Calculated properties

[vdW-DF2] BaCdOPo (P63mc, #186): min. optical phonon freq. at Γ (imag. as negative) = 28.75 1/cm
[Stillinger-Weber (force field)] CdZnHg2STe3 (Amm2, #38), -2.4% (001) biaxial strain: min. optical phonon freq. at Γ (imag. as negative) = 43.37 1/cm
[HSE06] francium sodium thallium fluoride Fr2NaTlF6 (Fm-3m, #225): min. optical phonon freq. at Γ (imag. as negative) = 53.62 1/cm
[PBEsol] YIn4As5 (I-4m2): min. optical phonon freq. at Γ (imag. as negative) = 22.62 1/cm
[HSE06] yttrium copper phosphide YCuP2 (I-4m2, #119): min. optical phonon freq. at Γ (imag. as negative) = -87.58 1/cm
[MACE-MPA-0 (machine-learned potential)] EuSb2O4I (P4/mmm, #123): min. optical phonon freq. at Γ (imag. as negative) = 49.15 1/cm
[HSE06] MgCdGe2As4 (I-4, #82): min. optical phonon freq. at Γ (imag. as negative) = 60.25 1/cm
[r²SCAN+D3(BJ)] BiSb3P4Se4 (P1, #1), lattice fixed to that of BiSb3P4S4: min. optical phonon freq. at Γ (imag. as negative) = 22.60 1/cm
[r2SCAN] L10 CoPt (P4/mmm, #123), uniaxially strained by +1% along [001]: min. optical phonon freq. at Γ (imag. as negative) = 152.6 1/cm
[SevenNet-0 (machine-learned potential)] Pt2RhZn (Pmm2): min. optical phonon freq. at Γ (imag. as negative) = 63.87 1/cm
[r²SCAN+D3(BJ)] Na2RhO2F (P-3m1, #164): min. optical phonon freq. at Γ (imag. as negative) = 128.2 1/cm, mean electronic dielectric constant ε∞ = 4.344, static refractive index n(0) averaged over directions = 2.084, optical anisotropy Δn (ne − no) = -0.682
[HISS] titanium silicide Ti3Si (Pm-3n, #223): min. optical phonon freq. at Γ (imag. as negative) = 104.2 1/cm
[r2SCAN] gallium niobium oxide GaNbO4 (C2/m, #12), +3% (010) biaxial strain: min. optical phonon freq. at Γ (imag. as negative) = 121.5 1/cm
[PET-OMat-S (machine-learned potential)] Pb3SnSeTe3 (P4/mmm, #123), +3% (001) biaxial strain: min. optical phonon freq. at Γ (imag. as negative) = -63.88 1/cm
[PBEsol+D3(BJ)] Mg3O2Se (Immm, #71): min. optical phonon freq. at Γ (imag. as negative) = -189.7 1/cm
[r2SCAN] RbTlCuAuI4 (C2), +1% uniaxial strain along [100]: min. optical phonon freq. at Γ (imag. as negative) = 19.20 1/cm
[r2SCAN] barium zinc cadmium oxide Ba2Zn3CdO6 (C2, #5): min. optical phonon freq. at Γ (imag. as negative) = 62.43 1/cm
[r2SCAN] InGa2BP4 (R3m, #160), +0.5% (0001) biaxial strain: min. optical phonon freq. at Γ (imag. as negative) = 54.43 1/cm
[PET-OMat-S+D3(BJ) (machine-learned potential)] Cd2ZnSeTe2 (I-4m2, #119): min. optical phonon freq. at Γ (imag. as negative) = 35.58 1/cm
[LDA] AgInC4N4 (P-43m, #215): min. optical phonon freq. at Γ (imag. as negative) = 25.65 1/cm, mean electronic dielectric constant ε∞ = 2.425, static refractive index n(0) averaged over directions = 1.557, optical anisotropy Δn (ne − no) = 0.000
[r²SCAN+D4] BaLuO6Cl (P312, #149): min. optical phonon freq. at Γ (imag. as negative) = -50.53 1/cm, mean electronic dielectric constant ε∞ = 3.545, static refractive index n(0) averaged over directions = 1.883
[rVV10] 1T-HfS2, at 8 GPa: min. optical phonon freq. at Γ (imag. as negative) = 161.2 1/cm
[PET-OMat-S (machine-learned potential)] BaMgSbH (P3m1): min. optical phonon freq. at Γ (imag. as negative) = 81.17 1/cm
[MACE-MPA-0 (machine-learned potential)] Sr-Ag-Ni-Zn compound SrAgNiZn (R3m, #160): min. optical phonon freq. at Γ (imag. as negative) = 49.93 1/cm